Computed values

1. cubic NaPtInPb intermetallic [F-43m], (110)-oriented surface, 4.9 Å film: GGA-PBEsol calculated band gap 0.00 eV
2. rhombohedral Al<sub>4</sub>P<sub>2</sub>AsSb [R3m], Se substitutional on Sb (Se<sub>Sb</sub>), 1 in 4: r²SCAN+D3(BJ)-ATM energy of substitution -0.70 eV
3. monoclinic Si<sub>6</sub>GeC<sub>5</sub> [C2]: GGA-PBEsol (remark: doubtful) average DOS within approximately ±0.4 eV of the Fermi level 0.132 states/eV per atom
4. hexagonal zirconium tungsten nitride ZrWN<sub>2</sub> (11-20) [P-6m2], 7.3 Å film: GGA-PBEsol specific surface energy 1.15 J/m^2
5. orthorhombic PtNiGeSi [Pmc2<sub>1</sub>]: PET-OMat-S (machine-learned potential) G<sub>H</sub> 57.30 GPa, Young's modulus E in the Hill approximation 152.4 GPa, Voigt-Reuss-Hill Poisson ratio ν<sub>VRH</sub> 0.330, longitudinal sound velocity v<sub>l</sub> (polycrystalline) 4.716 km/s, aggregate shear-wave velocity V<sub>S</sub> 2.378 km/s, Debye temperature derived from elastic moduli 325.4 K
6. monoclinic MgGeO<sub>3</sub> [C2/m]: GGA-PBE shortest interatomic distance 1.732 Å
7. orthorhombic PdSn (100), 12.3 Å film: GGA-PBE nearest-neighbor distance averaged over all atoms 2.705 Å, slab thickness between the outermost nuclei 11.55 Å, shortest interatomic distance 2.654 Å
8. orthorhombic cesium iodide CsI<sub>3</sub> (001) [Pnma], 15.1 Å film: GGA-PBEsol specific surface energy 0.09 J/m^2
9. rhombohedral Ti<sub>4</sub>Mo<sub>2</sub>AlSn intermetallic [R-3m], neutral Ti antisite on the Sn site (Ti<sub>Sn</sub>), 32-atom cell: GGA-PBE mean radial displacement of the defect's first coordination shell (positive outward) -0.076 Å, maximum host-atom displacement 0.081 Å
10. Sn2SiGe3 [Cmc21]: GFN1-xTB (tight binding) cell volume per atom 26.1 A^3/atom
11. wurtzite AlP (10-10) [P6<sub>3</sub>mc], 6.7 Å film: MS2 E<sub>vac</sub> − E<sub>VBM</sub> 6.04 eV
12. tetragonal Hf<sub>2</sub>TiSiO<sub>8</sub> [I-4m2]: HSE (remark: doubtful: it includes the strain energy of another functional's geometry) ΔE<sub>mix</sub> vs. I41/amd HfSiO<sub>4</sub> and I41/amd HfTiO<sub>4</sub> 10.32 meV atom⁻¹